DFT results

Task: estimate the r2SCAN result for AgCuLa2O8Sr2 (Amm2).
Answer: crystal density 6.418 g/cm³, mean nearest-neighbour (NN) spacing 2.117 Å, length of lattice vector a 5.553 Å, b 5.560 Å, c 12.61 Å and average Sr-site bond length (first coordination sphere) 2.687 Å

Q: What does r2SCAN give for AsCu2Ga4PSe4 (C222)?
A: The crystal density is 5.273 g/cm³, the mean nearest-neighbour (NN) spacing is 2.388 Å, the length of lattice vector a is 5.558 Å, the b is 16.87 Å, the c is 5.560 Å and the average distance from the Ga site to its 4 nearest neighbors is 2.426 Å.

Q: What does PBEsol give for AgCs2F6Na (Fm-3m)?
A: The crystal density is 4.920 g/cm³, the mean nearest-neighbour (NN) spacing is 2.325 Å, the length of lattice vector a is 8.834 Å and the average distance from the Na site to its 6 nearest neighbors is 2.320 Å.

Q: What does PBEsol give for Fe5Ga2Pb (I4/mmm)?
A: The crystal density is 9.992 g/cm³, the mean nearest-neighbour (NN) spacing is 2.486 Å, the length of lattice vector a is 4.318 Å, the c is 11.16 Å and the average distance from the Pb site to its 8 nearest neighbors is 2.650 Å.

Q: What does HSE06+D3 give for C4H12Sb10S8 (P-1) (pressure: 2 GPa)?
A: The crystal density is 4.051 g/cm³ and the mean nearest-neighbour (NN) spacing is 1.807 Å.

Q: What does PBEsol give for Mn3Sn (Fm-3m) (-1.5% axial strain in the [001] direction) (remark: not the ground state)?
A: The crystal density is 8.595 g/cm³, the mean nearest-neighbour (NN) spacing is 2.611 Å, the minimum first-shell coordination distance d_min of Mn is 2.611 Å, the longest Mn–X distance (X = first-shell neighbor) is 2.611 Å and the average lateral strain is 0.804 %.

Q: What does PBEsol give for Co2Sc3Zn (P4/mmm) (ferromagnetic (110) planes stacked antiferromagnetically)?
A: The crystal density is 5.607 g/cm³ and the mean nearest-neighbour (NN) spacing is 2.692 Å.

Q: What does r2SCAN give for Pt4S (P-421c)?
A: The crystal density is 17.63 g/cm³, the mean nearest-neighbour (NN) spacing is 2.335 Å, the length of lattice vector a is 5.196 Å, the c is 5.669 Å and the average distance from the S site to its 8 nearest neighbors is 2.467 Å.

Task: estimate the PBEsol result for CrOsCo4Al2 (R-3m).
Answer: crystal density 9.407 g/cm³, mean nearest-neighbour (NN) spacing 2.458 Å, length of lattice vector a 4.050 Å, c 19.83 Å and average distance from the Os site to its 8 nearest neighbors 2.484 Å

Q: What does HSE06 give for Cs2HKO8S2 (C2/m)?
A: The crystal density is 3.320 g/cm³, the mean nearest-neighbour (NN) spacing is 1.745 Å, the length of lattice vector a is 10.84 Å, the b is 5.918 Å, the c is 8.612 Å and the lattice parameter β (conventional cell) is 115.6 degrees.

Q: What does r2SCAN+rVV10 give for ordered Zr0.5Ti0.5Se1.5Te0.5 (Cm)?
A: The crystal density is 5.490 g/cm³, the mean nearest-neighbour (NN) spacing is 2.625 Å, the length of lattice vector a is 14.13 Å, the b is 3.729 Å, the c is 6.469 Å and the lattice parameter β (conventional cell) is 116.7 degrees.

Q: What does r2SCAN+rVV10 give for CSe2 (P42/mnm) (started as P41212)?
A: The crystal density is 3.150 g/cm³, the mean nearest-neighbour (NN) spacing is 1.692 Å, the length of lattice vector a is 6.499 Å, the c is 4.243 Å and the shortest C–X distance (X any atom) is 1.692 Å.

Q: What does r2SCAN give for NaKIn2O2 (Cm)?
A: The crystal density is 4.293 g/cm³, the mean nearest-neighbour (NN) spacing is 2.336 Å, the length of lattice vector a is 12.55 Å, the b is 3.415 Å, the c is 6.051 Å and the lattice parameter β (conventional cell) is 105.0 degrees.

Task: estimate the r2SCAN result for IrOs3Ta12 (I4/mmm).
Answer: crystal density 17.95 g/cm³, mean nearest-neighbour (NN) spacing 2.789 Å, length of lattice vector a 6.437 Å, c 13.10 Å and average distance from the Ir site to its 8 nearest neighbors 2.791 Å

Q: What does PBEsol give for Fe2Co3Ge (C2/m)?
A: The crystal density is 8.998 g/cm³, the mean nearest-neighbour (NN) spacing is 2.402 Å, the length of lattice vector a is 8.379 Å, the b is 3.890 Å, the c is 4.844 Å and the lattice parameter β (conventional cell) is 122.4 degrees.

Q: What does PBEsol give for Ni3Ru2 (Immm)?
A: The crystal density is 10.82 g/cm³, the mean nearest-neighbour (NN) spacing is 2.522 Å, the length of lattice vector a is 2.555 Å, the b is 3.597 Å, the c is 12.63 Å and the average distance from the Ru site to its 12 nearest neighbors is 2.541 Å.

Task: estimate the r2SCAN result for Ti4TaC5 (I4/m).
Answer: crystal density 6.942 g/cm³, mean nearest-neighbour (NN) spacing 2.164 Å, length of lattice vector a 6.889 Å, c 4.360 Å and average distance from the Ti site to its 6 nearest neighbors 2.177 Å

Task: estimate the r2SCAN+rVV10 result for GeP4S7 (P-3m1).
Answer: crystal density 3.202 g/cm³, mean nearest-neighbour (NN) spacing 2.445 Å, length of lattice vector a 3.486 Å, c 20.75 Å and average distance from the P site to its 6 nearest neighbors 2.470 Å

Task: estimate the r2SCAN result for CoNiPt2W2 (P4mm).
Answer: crystal density 17.39 g/cm³, mean nearest-neighbour (NN) spacing 2.616 Å, length of lattice vector a 2.708 Å, c 11.40 Å and average distance from the W site to its 12 nearest neighbors 2.738 Å

Q: What does r2SCAN give for Ag3Ta5 (C2/m)?
A: The crystal density is 14.35 g/cm³, the mean nearest-neighbour (NN) spacing is 2.697 Å, the length of lattice vector a is 10.16 Å, the b is 4.705 Å, the c is 6.450 Å and the lattice parameter β (conventional cell) is 112.8 degrees.

Q: What does PBEsol give for Ba3InLa3O9 (R3)?
A: The crystal density is 6.145 g/cm³, the mean nearest-neighbour (NN) spacing is 2.362 Å, the length of lattice vector a is 6.201 Å, the c is 26.47 Å and the average distance from the In site to its 6 nearest neighbors is 2.263 Å.

Task: estimate the r2SCAN+D3(BJ) result for Re3S5TaTe3 (P3m1).
Answer: crystal density 8.761 g/cm³, mean nearest-neighbour (NN) spacing 2.486 Å, length of lattice vector a 3.295 Å and average distance from the Re site to its 6 nearest neighbors 2.560 Å

Task: estimate the r2SCAN result for MgMo5Te8 (F-43m).
Answer: crystal density 6.750 g/cm³, mean nearest-neighbour (NN) spacing 2.638 Å, length of lattice vector a 11.45 Å and average distance from the Te site to its 4 nearest neighbors 2.766 Å

Task: estimate the r2SCAN result for Co3Cu2AgSb6 (R-3).
Answer: crystal density 8.501 g/cm³, mean nearest-neighbour (NN) spacing 2.563 Å, length of lattice vector a 6.988 Å, c 15.83 Å and average distance from the Cu site to its 8 nearest neighbors 2.724 Å

Q: What does PBEsol give for Ir4La2NOSi4 (P4/mmm)?
A: The crystal density is 10.34 g/cm³, the mean nearest-neighbour (NN) spacing is 2.113 Å, the length of lattice vector a is 4.051 Å, the c is 11.63 Å and the average distance from the Ir site to its 4 nearest neighbors is 2.348 Å.

Task: estimate the r2SCAN result for Hf2Si2Ti (C2/m).
Answer: crystal density 8.820 g/cm³, mean nearest-neighbour (NN) spacing 2.530 Å, length of lattice vector a 10.82 Å, b 3.757 Å, c 9.691 Å and lattice parameter β (conventional cell) 118.2 degrees

Q: What does PBEsol give for NiPd9Sn2 (P4/mmm)?
A: The crystal density is 11.57 g/cm³, the mean nearest-neighbour (NN) spacing is 2.731 Å, the length of lattice vector a is 3.953 Å, the c is 11.52 Å and the average distance from the Sn site to its 12 nearest neighbors is 2.796 Å.

Task: estimate the PBEsol result for Hg3Mn3Se2Te4 (P3m1).
Answer: crystal density 6.481 g/cm³, mean nearest-neighbour (NN) spacing 2.660 Å, length of lattice vector a 4.434 Å, c 21.59 Å and average distance from the Hg site to its 4 nearest neighbors 2.735 Å

Q: What does PBEsol give for CoFe3Ni4 (Cmm2)?
A: The crystal density is 8.947 g/cm³, the mean nearest-neighbour (NN) spacing is 2.432 Å, the length of lattice vector a is 4.916 Å, the b is 6.980 Å, the c is 4.989 Å and the average distance from the Fe site to its 12 nearest neighbors is 2.480 Å.

Task: estimate the r2SCAN result for Ba4Hf3O10 (I4/mmm).
Answer: crystal density 7.929 g/cm³, mean nearest-neighbour (NN) spacing 2.247 Å, length of lattice vector a 4.162 Å, c 30.11 Å and average distance from the Hf site to its 6 nearest neighbors 2.083 Å

Q: What does PBEsol give for CsCl-type CuZr?
A: The crystal density is 7.650 g/cm³, the mean nearest-neighbour (NN) spacing is 2.794 Å, the length of lattice vector a is 3.227 Å and the shortest Cu–X distance (X any atom) is 2.794 Å.
In the lab, it shows a = 3.262 Å (CsCl type). In the lab, CuZr (amorphous, metallic glass) shows a density of 7.33 g/cm³.

Q: What does r2SCAN give for AsPdTeV2 (P21/m)?
A: The crystal density is 7.471 g/cm³, the mean nearest-neighbour (NN) spacing is 2.518 Å, the length of lattice vector a is 6.323 Å, the b is 3.781 Å, the c is 7.643 Å and the lattice parameter β (conventional cell) is 91.94 degrees.